Calculated properties

formula & functional & remark & result \\
\hline
single-atom H adsorbate on the Ni(111) facet & rev-vdW-DF2 & this method missed its lab check & formation energy w.r.t. H$_2$ gas -0.54 eV \\
free-standing 2H-MoTe$_2$ monolayer with Ni at the Mo site & r²SCAN+rVV10 & not checked against measurements & E$_f$ (q = 0, fcc Ni and bcc Mo references) 2.27 eV \\